First-principles data

B2 RuSi, (210) face by r²SCAN -> work function φ 4.7 eV
Gd2Ni3Si [P63/mmc], (10-10) surface by r²SCAN -> work function φ 2.9 eV
triclinic Fe<sub>7</sub>Mn<sub>6</sub> [No. 2], (01-1) face by r²SCAN -> work function φ 3.9 eV
Fe2Ni5Ga [P4/mmm], (113) surface by r²SCAN -> work function φ 4.7 eV
PdCu3Au4 [P4/mmm], (103) surface by r²SCAN -> work function φ 5.0 eV
monoclinic HgTb<sub>6</sub>Se<sub>4</sub> [No. 12], (10-1) face by r²SCAN+rVV10 -> work function φ 3.3 eV
tetragonal Tm<sub>4</sub>As<sub>3</sub>Se [No. 139], (100) face by r²SCAN -> work function φ 3.3 eV
orthorhombic AgNiY [No. 51], (001) face, without spin polarization by r²SCAN -> work function φ 4.1 eV
monoclinic Th<sub>3</sub>CoTe<sub>2</sub> [No. 12], (10-1) face, without spin polarization by r²SCAN -> work function φ 3.2 eV
tetragonal Sn<sub>4</sub>SbTe<sub>3</sub> [No. 139], (101) face by r²SCAN+rVV10 -> work function φ 4.5 eV
Sc3Ir4Zn [P4/mmm], (104) surface by r²SCAN -> work function φ 4.3 eV
LuPt2Si [Pnma], (101) surface by r²SCAN -> work function φ 3.4 eV